Computed values

hybrid DFT (HSE06) gives trigonal TiMoSiC3 (P3m1, No. 156) a mean density of states in a window of roughly ±0.4 eV centred on EF of 0.113 states/eV per atom.
DFT-PBEsol gives tetragonal MgPt8 (I4/mmm, No. 139) an elastic stiffness constant C33 of 340.4 GPa, an elastic stiffness constant C44 of 119.1 GPa, a ν (Hill average) of 0.335, a longitudinal wave velocity of the polycrystalline aggregate of 4.410 km/s, a vt (polycrystal) of 2.199 km/s and a θD from the mean sound velocity of 298.0 K.
DFT (r2SCAN) gives a neutral N interstitial in Ac2NOCl (P3m1) (30-atom cell) a M_tot per cell of 1 μ_B and a maximum local spin moment of 0.245 μ_B.
PET-OMAD-S (machine-learned potential) gives the (001) surface of HfTa4C5 (I4/m) (8.9 Å film) a γ_surf of 1.7 J/m2.
BEEF-vdW predicts that Al substituting for Sn (site 2 of 3) in Sn3Ge11 (R3m) (1 in 9) has a mean density of states in a window of roughly ±0.4 eV centred on EF of 0.110 states/eV per atom.
WC predicts that O_{N} in tetragonal Al2NP (P-4m2, No. 115) (1 of 8 replaced) has a mean density of states in a window of roughly ±0.4 eV centred on EF of 0.064 states/eV per atom.
r2SCAN+D3(BJ)-ATM predicts that orthorhombic Sc3Cu (100) (Pnma, No. 62) (9.2 Å thin film) has a γ_surf of 1.6 J/m2.
TM gives monoclinic Sn2BiSbTe5 (010) (Cm, No. 8) (6.2 Å thin film) a calculated smallest direct gap of 1.012 eV.
r2SCAN+rVV10 gives Ir2PtNiAl4 (P4mm) a mean density of states in a window of roughly ±0.2 eV centred on EF of 0.242 states/eV per atom.
r2SCAN+SOC predicts that Mo_{W}⁰ in tetragonal WMo7 (P4/mmm, No. 123) (32-atom cell, W-rich growth conditions) has a defect formation energy of 0.0 eV.
DFT (r2SCAN) gives O_{i}⁰ in tetragonal HfRh2Cu (P4/mmm, No. 123) (periodic cell with 32 atoms) a mean density of states in a window of roughly ±0.4 eV centred on EF of 0.702 states/eV per atom.
hybrid DFT (HSE06) gives tetragonal Y5Sn3 (101) (I4/mcm, No. 140) (10.8 Å thin film) an electron work function of 3.4 eV.
DFT (r2SCAN) predicts that Nb substituting for Ta in TaWN (P4/nmm) (1 in 8) has a unit-cell parameter a of 3.082 Å, a lattice parameter c of 7.851 Å, a ⟨d⟩ from the doped site to its 5 NNs of 2.233 Å and a volume change per atom of 0.064 %.
DFT-PBEsol gives Fe substituting for Cr (site 2 of 3) in Cr5B6 (Cmmm) (1 in 20) a ΔE_sub of 0.5 eV.
vdW-DF gives B_{Se} in β-gallium monoselenide (1 of 16 replaced) (remark: doubtful: it includes the strain energy of another functional's geometry) a ΔE_sub of 3.8 eV.
r2SCAN+D3(BJ) gives V_{Cd}⁰ in ilmenite cadmium metastannate (40-atom simulation cell, with respect to the elemental phases) a defect formation energy of 6.7 eV.
DFT-PBEsol gives trigonal HfTi2MoN4 (P-3m1, No. 164) a formation energy per atom of -1.3 eV/atom.
DFT-PBEsol predicts that monoclinic La3Pt4Ge2 (010) (C2/m, No. 12) (6.5 Å thin film) has a nearest-neighbor distance averaged over all atoms of 2.648 Å, a slab thickness between the outermost nuclei of 4.724 Å and a shortest nearest-neighbor distance of 2.398 Å.
rev-vdW-DF2 predicts that Pd_{Al} in B20 PtAl (1 of 16 replaced) has a mean density of states in a window of roughly ±0.4 eV centred on EF of 0.330 states/eV per atom.
hybrid DFT (HSE06) gives Ti_{V} (13-fold site) in a sheet of V3S2 (16.7% Ti-doped) (remark: doubtful) an electron work function of 4.2 eV.
DFT-PBEsol predicts that a (11-20) surface slab of TaCo2NiSi5 (thickness ≈ 8 Å, indices referred to the ordered cell, Ir substituted for the outermost Co) has an electron work function of 4.8 eV.
PET-MAD-S 1.6 (machine-learned potential) predicts that Pt_{Cu} in tetragonal Ca3Cu2 (P4/mbm, No. 127) (1 of 12 replaced) has a ΔE_sub of -2.3 eV.
r2SCAN+SOC gives orthorhombic CuSn2 (100) (Pnma, No. 62) (5.3 Å thin film) (remark: doubtful: it includes the strain energy of another functional's geometry) a γ_surf of 0.5 J/m2.
DFT (r2SCAN) gives O_{i}⁰ in trigonal Ag5Pb2O6 (P-31m, No. 162) (39-atom simulation cell, with respect to the elemental phases) a defect formation energy of 0.9 eV.
DFT (r2SCAN) gives the (11-20) surface of ScHf2Zr4 (R-3m) (4.8 Å film) a γ_surf of 1.7 J/m2.
DFT-PBEsol predicts that orthorhombic Lu2S2Te (010) (Immm, No. 71) (7.8 Å thin film) has a VBM depth below vacuum of 5.4 eV.
DFT (r2SCAN) gives a neutral Si-on-Sn antisite in SnSi3 (Cm) (40-atom cell, Sn-rich) a defect formation energy of -0.6 eV.
HSE12 gives orthorhombic GeSi3 (001) (Pmmn, No. 59) (H-terminated 10.9 Å slab) a calculated E_gap of 2.1 eV.
MACE-MPA-0 (machine-learned potential) gives Hg_{Ga} in tetragonal Ti3Pt2Ga (P4/mmm, No. 123) (1 of 4 replaced) a ΔE_sub of 1.2 eV.
hybrid DFT (HSE06) predicts that a neutral Sb interstitial in FeNiSb6 (C2/m) (32-atom cell) has a calculated energy gap between occupied and unoccupied states of 0.000 eV.
DFT (r2SCAN) predicts that orthorhombic Pb3CdS4 (100) (Imm2, No. 44) (4.1 Å thin film) has a VBM depth below vacuum of 5.2 eV.
hybrid DFT (HSE06) gives the (110) surface of BaAu2InSn (P4/nmm) (7.3 Å film) a mean density of states in a window of roughly ±0.2 eV centred on EF of 0.500 states/eV per atom.